{"formula": "4H-CSi", "case": "F_C-Mg_Si pair, 4H polytype, charge 0, spin 1/2, on the hexagonal site of C and the quasi-cubic site of Si, about C1 symmetry, nucleus: Si with 4 C at 1.87 to 1.89 Å, 2.92 Å from the atom with the most spin", "xc": "HSE06", "remark": "this charge is never the stable one; the isotropic part lacks core polarization", "principal ²⁹Si hyperfine value (smallest in size) [MHz]": -26.2, "principal ²⁹Si hyperfine value (middle in size) [MHz]": -27.3, "principal ²⁹Si hyperfine value (largest in size) [MHz]": -34.3}